When In$_2$Ga$_2$P$_3$Sb (#35) (Imm2 configuration) is calculated with PBEsol, the cell volume per atom is 24.7 Å³ per atom. When RbLiTe$_2$ (#194) (at a pressure of 1.5 GPa) is calculated with optB88-vdW, the cell volume per atom is 34.9 Å³ per atom. When MgSn$_3$O$_4$ (#99) is calculated with rev-vdW-DF2, the cell volume per atom is 17.9 Å³ per atom. When SrCa2MgSn2 (Pmn21) is calculated with PBE, the cell volume per atom is 33.6 Å³ per atom. When MgSnN2 (P3m1) is calculated with PET-OMat-S (machine-learned potential), the cell volume per atom is 14.5 Å³ per atom. When PtNiRuSi₆ (Imm2) is calculated with revPBE, the cell volume per atom is 15.2 Å³ per atom. We ran PBE+D3(BJ) on In$_2$SSe$_2$ (#164) (-2% (0001) biaxial strain) and found that its cell volume per atom is 23.9 Å³ per atom. When Sn$_2$ScNbO$_6$ (#123) is calculated with PBE, the cell volume per atom is 13.6 Å³ per atom.